Computed values

Calculations on the gas-phase dissociative ionization e⁻ + FeCpH → FeH⁺ + Cp + 2 e⁻ with CCSD(T)//ωB97X-D3(BJ) (remark: not checked against measurements) yield an E_th (thermochemical, 0 K) of 11.47 eV. With B2GP-PLYP-D3(BJ)//ωB97X-D3(BJ), we obtain for the gas-phase dissociative ionization e⁻ + FeCp(OH) → FeCp⁺ + OH + 2 e⁻ (remark: not checked against measurements) an E_th (thermochemical, 0 K) of 11.16 eV. With B2GP-PLYP-D3(BJ)//ωB97X-D3(BJ), we obtain for the gas-phase dissociative ionization e⁻ + GaH(NMe2)2 → GaH(NMe2)⁺ + NMe2 + 2 e⁻ (remark: not checked against measurements) an E_th (thermochemical, 0 K) of 9.75 eV. With PBE0-D3(BJ)//ωB97X-D3(BJ), we obtain for the gas-phase dissociative ionization e⁻ + Al(CF3)Cl → AlCl + CF3⁺ + 2 e⁻ (remark: not checked against measurements) an E_th (thermochemical, 0 K) of 10.37 eV.